{"formula": "Ta4AuSiC2", "sg": "P-6m2", "xc": "DFT-r2SCAN", "heat of formation [eV atom⁻¹]": -0.52}
{"formula": "TiSn2V3(PO4)6", "sg": "P1", "xc": "r²SCAN+U", "Ti 3d orbital occupancy per atom": 1.9, "occupied Ti 3d band centre relative to the VBM [eV]": -5.43, "Sn 5s orbital occupancy per atom": 1.8, "occupied Sn 5s band centre relative to the VBM [eV]": -4.28, "Sn 5p orbital occupancy per atom": 0.9, "occupied Sn 5p band centre relative to the VBM [eV]": -4.15}
{"formula": "Ge2 Ho1 Pt1", "sg": "Immm", "xc": "DFT-r2SCAN", "real part of the dielectric function at 633 nm": 6.5, "ε″(633 nm)": 20}
{"formula": "Cu1 N3", "sg": "I41/amd", "xc": "r²SCAN+rVV10", "E(VB) − E(VB−1) [eV]": 0.00}
{"formula": "Rb2MnFeCl6", "sg": "Immm", "xc": "r²SCAN+U+rVV10 shifted to the HSE06 gap", "a-axis refractive index at 589 nm": 1.83, "index of refraction for b-polarized light (589 nm)": 1.82, "real part of the refractive index for E ∥ c at 589 nm": 1.81}
{"formula": "La3InTe6", "sg": "Cmc21", "xc": "r²SCAN+rVV10", "modulus of elasticity in shear [GPa]": 17.8, "Young's modulus E [GPa]": 46.3, "Poisson coefficient": 0.30, "mass per unit volume [g/cm3]": 5.88, "modulus of hydrostatic compression [GPa]": 39.1, "universal anisotropic index": 0.19}
{"formula": "Lu2 Os1 Pd1", "sg": "P4/mmm", "xc": "DFT-r2SCAN", "imaginary part of the dielectric constant due to interband transitions at 3 eV": 10, "imaginary part of the dielectric constant due to interband transitions at 5 eV": 12}
{"formula": "Cr1 Mg1 S8 V3", "sg": "R3m", "xc": "r²SCAN+SOC", "magnetocrystalline anisotropy constant [MJ/m³]": -0.064, "E_MCA [meV per magnetic atom]": -0.024, "spin-only saturation magnetization μ₀M_s [T]": 0.34}
{"formula": "O6 Ta2 Zn1", "sg": "C2/m", "xc": "DFT-r2SCAN", "B/G ratio": 2.52, "longitudinal wave speed cL [km/s]": 5.02, "speed of sound (transverse waves) [km/s]": 2.56, "average acoustic velocity [km/s]": 2.86, "Debye temperature TD [K]": 370, "κ_min [W/mK]": 1.1}
{"formula": "AgZn4Ga2", "sg": "P1", "xc": "DFT-r2SCAN", "density of states at the Fermi level [per eV per atom]": 0.26}
{"formula": "Ba2 Ca1 Se4 Sn1", "sg": "P2/m", "xc": "r²SCAN+rVV10", "valence-band hole effective mass at an angle of 6° to the reciprocal axis c* [m_e]": 0.44, "hole eff. mass (b direction) [m_e]": 0.92, "hole eff. mass (6° from a) [m_e]": 1.0}
{"formula": "C14H9MnO7", "sg": "P-1", "xc": "r²SCAN+rVV10", "mean Bader atomic volume of manganese [Å³]": 8.1, "mean Bader atomic volume of hydrogen [Å³]": 6.5, "mean Bader atomic volume of carbon [Å³]": 9.8, "mean Bader atomic volume of oxygen [Å³]": 18.4}
{"formula": "At2 Ba3 O2", "sg": "C2/m", "xc": "r²SCAN+rVV10", "Ba–O nearest-neighbor distance [Å]": 2.50, "Ba–At nearest-neighbor distance [Å]": 3.56}
{"formula": "Li1 Mn1 O5 Pa1", "sg": "C2/c", "xc": "r²SCAN+U", "Li–O nearest-neighbor distance [Å]": 1.78, "Mn–O nearest-neighbor distance [Å]": 1.88, "Pa–O nearest-neighbor distance [Å]": 2.13}
{"formula": "Fe1 O6 Ta1 Zn2", "sg": "P21/m", "xc": "DFT-r2SCAN", "mean atomic spin moment of iron including its induced spin density [Bohr magnetons]": 4.89}
{"formula": "La6Bi3Sb2Te", "sg": "C2/m", "xc": "r²SCAN+rVV10", "La 5d orbital occupancy per atom": 2.0, "La 4f orbital occupancy per atom": 0.2, "La 4f-band center vs. EF (occupied states) [eV]": -1.74, "Bi 6s orbital occupancy per atom": 1.6, "Bi 6s-band center vs. EF (occupied states) [eV]": -10.65, "Bi 6p orbital occupancy per atom": 3.7}
{"formula": "Ba1 Rh1 Sn1", "sg": "P21/c", "xc": "DFT-r2SCAN", "DOS(EF) (with SOC) [per eV per atom]": 0.51}
{"formula": "S", "sg": "C2", "xc": "r²SCAN+rVV10", "heat of formation [eV atom⁻¹]": 0.01, "measured": "S (monoclinic, P21/c): formation enthalpy = 0.3 kJ/mol, or 0.00311 eV/atom (relative to orthorhombic S)"}
{"formula": "Ir1 Ni1 Ta2", "sg": "P4/mmm", "xc": "DFT-r2SCAN", "mean Bader atomic volume of tantalum [Å³]": 13.6, "mean Bader atomic volume of nickel [Å³]": 12.8, "mean Bader atomic volume of iridium [Å³]": 19.9}
{"formula": "NpRu2", "sg": "Fd-3m", "xc": "DFT-r2SCAN", "mean Bader atomic volume of neptunium [Å³]": 19.0, "mean Bader atomic volume of ruthenium [Å³]": 16.9}
{"formula": "Li4 Sm1 Te8 Tm3", "sg": "R-3m", "xc": "DFT-HSE06", "remark": "4f levels left out", "computed band gap with SOC [eV]": 1.27}
{"formula": "Al2 B2 Na2 O7", "sg": "P-31c", "xc": "DFT-r2SCAN", "electron eff. mass (ab plane) [m_e]": 0.56, "electron effective mass along c [m_e]": 0.48}
{"formula": "Rb3NaMnCl6", "sg": "R-3m", "xc": "r²SCAN+U+rVV10", "electron DOS mass mde [m_e]": 0.46, "CB effective density of states at 300 K [cm^-3]": 7.9e+18, "separation between the lowest conduction band and the next one of the same spin [eV]": 0.47, "effective mass (holes) [m_e]": 2.4, "hole DOS mass mdh [m_e]": 7.0, "hole effective density of states (Nv) at 300 K [cm^-3]": 4.6e+20}
{"formula": "O12 Pt3 Rh4 Sr1", "sg": "Im-3", "xc": "DFT-r2SCAN", "net spin moment [μB/atom]": 0.08}